First-principles data

Formula	Symmetry	Functional	Average phonon frequency of the Sr atoms [cm⁻¹]	Average phonon frequency of the Bi atoms [cm⁻¹]	Average phonon frequency of the O atoms [cm⁻¹]	Average phonon frequency of the S atoms [cm⁻¹]
Sr2Bi2O2S3	C2/m, no. 12	r2SCAN	124	89	388	177